hydrogenated amorphous silicon carbon nitride (SiCN:H) with 21 at.% H (model composition Si$_{46}$N$_{32}$C$_{26}$H$_{28}$), one NH3 molecule, at one cell's bottleneck, in a ring of 10 Si, 6 C and 4 N atoms, centred 1.79 Å from the nearest atom of the undisturbed glass, closest contact H to N 1.85 Å; r2SCAN+rVV10 (remark: not checked against measurements; the glass is a bond-switching model; for the intact gas, which may also react with the glass; counted from a lower form of the glass); migration barrier from the lowest-energy site to the highest saddle point on the most favorable path through the glass: 2.21 eV